Relaxed structures from a DFT study of H2O adsorbed on Al-terminated D023-ZrAl3(110)

They can include metastable forms and reference structures, such as a clean host or a free molecule. Learned potentials proposed many of the starting structures, and made any amorphous part.

A slab (Al66H2OZr18), relaxed in rev-vdW-DF2 with the first 48 atoms held:
87
Lattice="12.1265 0 0 -0.2084 12.1247 0 0 0 25" pbc="T T F"
Al 6.063 0 6
Al 0.993 1.01 6
Al 8.05 2.021 6
Al 2.979 3.031 6
Al 10.036 4.042 6
Al 4.966 5.052 6
Al -0.104 6.062 6
Al 6.952 7.073 6
Al 1.882 8.083 6
Al 8.938 9.094 6
Al 3.869 10.104 6
Al 10.925 11.114 6
Al 3.529 0.505 7.417
Zr 10.662 1.439 7.417
Zr 5.437 2.602 7.417
Al 0.444 3.537 7.417
Al 7.502 4.546 7.417
Zr 2.508 5.481 7.417
Zr 9.41 6.644 7.417
Al 4.416 7.579 7.417
Al 11.474 8.588 7.417
Zr 6.481 9.523 7.417
Zr 1.256 10.685 7.417
Al 8.389 11.62 7.417
Al 6.063 0 8.834
Al 0.993 1.01 8.834
Al 8.05 2.021 8.834
Al 2.979 3.031 8.834
Al 10.036 4.042 8.834
Al 4.966 5.052 8.834
Al -0.104 6.062 8.834
Al 6.952 7.073 8.834
Al 1.882 8.083 8.834
Al 8.938 9.094 8.834
Al 3.869 10.104 8.834
Al 10.925 11.114 8.834
Zr 3.451 0.581 10.25
Al 10.584 1.516 10.25
Al 5.515 2.525 10.25
Zr 0.522 3.46 10.25
Zr 7.423 4.623 10.25
Al 2.43 5.558 10.25
Al 9.488 6.567 10.25
Zr 4.495 7.502 10.25
Zr 11.396 8.665 10.25
Al 6.403 9.599 10.25
Al 1.334 10.608 10.25
Zr 8.467 11.543 10.25
Al 6.065 0.003 11.572
Al 8.051 2.023 11.584
Al 10.036 4.043 11.584
Al 12.02 6.063 11.584
Al 1.883 8.082 11.578
Al 3.869 10.1 11.606
Al 1.011 1.021 11.724
Al 2.967 3.018 11.722
Al 4.979 5.066 11.722
Al 6.935 7.062 11.725
Al 8.95 9.107 11.718
Al 10.915 11.101 11.72
Zr 10.658 1.449 13.048
Zr 5.447 2.599 13.047
Zr 2.499 5.486 13.048
Zr 9.413 6.638 13.047
Zr 6.475 9.54 13.047
Zr 1.268 10.67 13.056
Al 3.48 0.549 13.431
Al 0.51 3.471 13.422
Al 7.433 4.618 13.425
Al 4.461 7.541 13.38
Al 11.403 8.648 13.408
Al 8.464 11.559 13.41
Al 6.088 0.012 14.208
Al 8.053 2.027 14.231
Al 10.035 4.043 14.234
Al 12.016 6.058 14.232
Al 1.856 8.075 14.213
Al 3.865 10.105 14.335
Al 1.008 1.015 14.546
Al 2.975 3.018 14.544
Al 4.97 5.076 14.547
Al 8.943 9.1 14.543
Al 10.922 11.106 14.543
Al 6.929 7.08 14.554
H 5.141 9.478 16.372
O 4.23 9.856 16.353
H 3.638 9.197 16.773

A slab (Al66H2OZr18), relaxed in rev-vdW-DF2 with the first 48 atoms held:
87
Lattice="12.1265 0 0 -0.2084 12.1247 0 0 0 25" pbc="T T F"
Al 6.063 0 6
Al 0.993 1.01 6
Al 8.05 2.021 6
Al 2.979 3.031 6
Al 10.036 4.042 6
Al 4.966 5.052 6
Al -0.104 6.062 6
Al 6.952 7.073 6
Al 1.882 8.083 6
Al 8.938 9.094 6
Al 3.869 10.104 6
Al 10.925 11.114 6
Al 3.529 0.505 7.417
Zr 10.662 1.439 7.417
Zr 5.437 2.602 7.417
Al 0.444 3.537 7.417
Al 7.502 4.546 7.417
Zr 2.508 5.481 7.417
Zr 9.41 6.644 7.417
Al 4.416 7.579 7.417
Al 11.474 8.588 7.417
Zr 6.481 9.523 7.417
Zr 1.256 10.685 7.417
Al 8.389 11.62 7.417
Al 6.063 0 8.834
Al 0.993 1.01 8.834
Al 8.05 2.021 8.834
Al 2.979 3.031 8.834
Al 10.036 4.042 8.834
Al 4.966 5.052 8.834
Al -0.104 6.062 8.834
Al 6.952 7.073 8.834
Al 1.882 8.083 8.834
Al 8.938 9.094 8.834
Al 3.869 10.104 8.834
Al 10.925 11.114 8.834
Zr 3.451 0.581 10.25
Al 10.584 1.516 10.25
Al 5.515 2.525 10.25
Zr 0.522 3.46 10.25
Zr 7.423 4.623 10.25
Al 2.43 5.558 10.25
Al 9.488 6.567 10.25
Zr 4.495 7.502 10.25
Zr 11.396 8.665 10.25
Al 6.403 9.599 10.25
Al 1.334 10.608 10.25
Zr 8.467 11.543 10.25
Al 8.05 2.017 11.606
Al 10.038 4.045 11.572
Al -0.102 6.064 11.584
Al 1.883 8.084 11.585
Al 3.866 10.104 11.584
Al 5.856 12.123 11.578
Al 1.004 1.024 11.718
Al 2.969 3.018 11.72
Al 4.983 5.062 11.724
Al 6.939 7.059 11.722
Al 8.951 9.108 11.722
Al 10.907 11.103 11.725
Zr 10.655 1.457 13.048
Zr 2.504 5.49 13.048
Zr 9.419 6.641 13.047
Zr 6.471 9.527 13.048
Zr 1.259 10.68 13.047
Zr 5.448 2.587 13.056
Al 3.457 0.566 13.409
Al 0.518 3.477 13.409
Al 7.452 4.591 13.431
Al 4.482 7.513 13.422
Al 11.405 8.659 13.425
Al 8.434 11.583 13.382
Al 10.059 4.053 14.208
Al -0.101 6.069 14.231
Al 1.88 8.085 14.233
Al 3.862 10.099 14.232
Al 5.827 12.116 14.213
Al 8.044 2.023 14.334
Al 0.997 1.017 14.544
Al 2.976 3.023 14.543
Al 4.981 5.056 14.546
Al 6.947 7.059 14.544
Al 8.943 9.117 14.546
Al 10.902 11.121 14.554
H 9.299 1.398 16.389
O 8.392 1.784 16.355
H 7.79 1.136 16.778

A slab (Al66H2OZr18), relaxed in rev-vdW-DF2 with the first 48 atoms held:
87
Lattice="12.1265 0 0 -0.2084 12.1247 0 0 0 25" pbc="T T F"
Al 6.063 0 6
Al 0.993 1.01 6
Al 8.05 2.021 6
Al 2.979 3.031 6
Al 10.036 4.042 6
Al 4.966 5.052 6
Al -0.104 6.062 6
Al 6.952 7.073 6
Al 1.882 8.083 6
Al 8.938 9.094 6
Al 3.869 10.104 6
Al 10.925 11.114 6
Al 3.529 0.505 7.417
Zr 10.662 1.439 7.417
Zr 5.437 2.602 7.417
Al 0.444 3.537 7.417
Al 7.502 4.546 7.417
Zr 2.508 5.481 7.417
Zr 9.41 6.644 7.417
Al 4.416 7.579 7.417
Al 11.474 8.588 7.417
Zr 6.481 9.523 7.417
Zr 1.256 10.685 7.417
Al 8.389 11.62 7.417
Al 6.063 0 8.834
Al 0.993 1.01 8.834
Al 8.05 2.021 8.834
Al 2.979 3.031 8.834
Al 10.036 4.042 8.834
Al 4.966 5.052 8.834
Al -0.104 6.062 8.834
Al 6.952 7.073 8.834
Al 1.882 8.083 8.834
Al 8.938 9.094 8.834
Al 3.869 10.104 8.834
Al 10.925 11.114 8.834
Zr 3.451 0.581 10.25
Al 10.584 1.516 10.25
Al 5.515 2.525 10.25
Zr 0.522 3.46 10.25
Zr 7.423 4.623 10.25
Al 2.43 5.558 10.25
Al 9.488 6.567 10.25
Zr 4.495 7.502 10.25
Zr 11.396 8.665 10.25
Al 6.403 9.599 10.25
Al 1.334 10.608 10.25
Zr 8.467 11.543 10.25
Al 6.062 0.001 11.587
Al 8.047 2.02 11.585
Al 10.032 4.043 11.585
Al -0.102 6.061 11.589
Al 1.88 8.08 11.585
Al 3.87 10.098 11.585
Al 1 1.018 11.717
Al 2.968 3.02 11.71
Al 4.981 5.066 11.719
Al 6.942 7.061 11.719
Al 8.953 9.107 11.722
Al 10.909 11.098 11.72
Zr 10.644 1.446 13.045
Zr 9.423 6.636 13.047
Zr 6.475 9.534 13.046
Zr 1.265 10.668 13.043
Zr 5.436 2.599 13.057
Zr 2.508 5.483 13.054
Al 0.523 3.458 13.418
Al 7.444 4.608 13.406
Al 4.484 7.522 13.402
Al 11.416 8.643 13.411
Al 8.451 11.558 13.417
Al 3.45 0.58 13.462
Al 6.059 0.002 14.235
Al 8.04 2.022 14.235
Al 10.039 4.041 14.233
Al -0.099 6.054 14.237
Al 1.888 8.076 14.235
Al 3.871 10.105 14.232
Al 0.971 0.985 14.516
Al 4.995 5.075 14.52
Al 6.948 7.066 14.533
Al 8.952 9.103 14.543
Al 10.912 11.095 14.54
Al 2.982 3.032 14.609
O 2.701 3.347 16.626
H 2.625 4.321 16.737
H 1.839 2.961 16.897

A slab (Al66H2OZr18), relaxed in rev-vdW-DF2 with the first 48 atoms held:
87
Lattice="12.1265 0 0 -0.2084 12.1247 0 0 0 25" pbc="T T F"
Al 6.063 0 6
Al 0.993 1.01 6
Al 8.05 2.021 6
Al 2.979 3.031 6
Al 10.036 4.042 6
Al 4.966 5.052 6
Al -0.104 6.062 6
Al 6.952 7.073 6
Al 1.882 8.083 6
Al 8.938 9.094 6
Al 3.869 10.104 6
Al 10.925 11.114 6
Al 3.529 0.505 7.417
Zr 10.662 1.439 7.417
Zr 5.437 2.602 7.417
Al 0.444 3.537 7.417
Al 7.502 4.546 7.417
Zr 2.508 5.481 7.417
Zr 9.41 6.644 7.417
Al 4.416 7.579 7.417
Al 11.474 8.588 7.417
Zr 6.481 9.523 7.417
Zr 1.256 10.685 7.417
Al 8.389 11.62 7.417
Al 6.063 0 8.834
Al 0.993 1.01 8.834
Al 8.05 2.021 8.834
Al 2.979 3.031 8.834
Al 10.036 4.042 8.834
Al 4.966 5.052 8.834
Al -0.104 6.062 8.834
Al 6.952 7.073 8.834
Al 1.882 8.083 8.834
Al 8.938 9.094 8.834
Al 3.869 10.104 8.834
Al 10.925 11.114 8.834
Zr 3.451 0.581 10.25
Al 10.584 1.516 10.25
Al 5.515 2.525 10.25
Zr 0.522 3.46 10.25
Zr 7.423 4.623 10.25
Al 2.43 5.558 10.25
Al 9.488 6.567 10.25
Zr 4.495 7.502 10.25
Zr 11.396 8.665 10.25
Al 6.403 9.599 10.25
Al 1.334 10.608 10.25
Zr 8.467 11.543 10.25
Al 6.058 0.001 11.585
Al 8.051 2.02 11.586
Al 10.035 4.039 11.585
Al -0.103 6.058 11.585
Al 1.881 8.085 11.588
Al 3.866 10.101 11.585
Al 1.007 1.026 11.719
Al 2.968 3.021 11.719
Al 4.979 5.067 11.722
Al 6.936 7.056 11.72
Al 8.946 9.1 11.717
Al 10.914 11.102 11.71
Zr 5.449 2.596 13.046
Zr 2.5 5.494 13.047
Zr 9.417 6.625 13.045
Zr 6.464 9.531 13.043
Zr 10.659 1.438 13.057
Zr 1.258 10.685 13.054
Al 3.471 0.571 13.402
Al 0.507 3.48 13.405
Al 7.438 4.606 13.417
Al 4.473 7.521 13.411
Al 11.394 8.665 13.417
Al 8.466 11.542 13.462
Al 6.064 0.002 14.232
Al 8.051 2.016 14.235
Al 10.037 4.031 14.235
Al -0.104 6.064 14.233
Al 1.873 8.088 14.236
Al 3.861 10.11 14.235
Al 1.016 1.039 14.521
Al 2.973 3.026 14.533
Al 4.975 5.065 14.543
Al 6.934 7.059 14.54
Al 8.914 9.07 14.517
Al 10.926 11.115 14.609
O 11.263 10.824 16.621
H 0.112 10.746 16.714
H 10.881 9.961 16.892
